We ran LAK on r2SCAN geometries on an In atom (bonded to 5 O; 3.58 Å from the defect) at interstitial H (charge -1; as a hydroxyl; nearest metals Ga at 2.3 Å, Ga at 2.4 Å, In at 2.6 Å, In at 2.8 Å and Ga at 3.0 Å) in amorphous In-Ga oxide (In:Ga = 2:1) (remark: such values missed their lab check, which had only other elements; a learned potential made the glass; it may ionize in a larger cell; metals trap two of the electrons, and in HSE06 such forms are almost never as stable as charge +1; includes a lasting rearrangement of the glass) and found that its ¹¹⁵In NQCC (C_Q) is 289 MHz. We ran LAK on r2SCAN geometries on an In atom (with a share of the trapped electrons; neighbours O at 2.09, 2.20, 2.31 and 2.32 Å; nearest metal In at 2.89 Å; 2.71 Å from the defect) at interstitial H (charge -1; as a hydroxyl; nearest metals Ga at 2.5 Å, In at 2.7 Å, In at 2.9 Å, In at 2.9 Å and In at 2.9 Å) in a-InGaZnO (In:Ga:Zn = 10:1:1) (remark: such values missed their lab check, which had only other elements; a learned potential made the glass; metals trap two of the electrons, and in HSE06 such forms are almost never as stable as charge +1) and found that its ¹¹⁵In NQCC (C_Q) is -397 MHz and its quadrupole asymmetry parameter η is 0.18. When an In atom (bonded to 5 O at 2.07 to 2.29 Å) in a-In-Zn-O (cation ratio In:Zn = 5:1) (defect-free, quenched sample 4) is calculated with r2SCAN (remark: such values missed their lab check, which had only other elements; a learned potential made the glass; the sign means little, as η is near 1), the ¹¹⁵In NQCC (C_Q) is -136 MHz and the quadrupole asymmetry parameter η is 0.93. When an In atom (bonded to 5 O at 2.05 to 2.36 Å) in a-InGaZnO (In:Ga:Zn = 2:3:1) (defect-free, quenched sample 4) is calculated with HSE06 on r2SCAN geometries (remark: such values missed their lab check, which had only other elements; a learned potential made the glass), the ¹¹⁵In NQCC (C_Q) is 265 MHz.